First-principles data

- 1T-CrTe2 (space group P-3m1), sheet, 2 layers: rev-vdW-DF2 computed band-gap energy 0.0 eV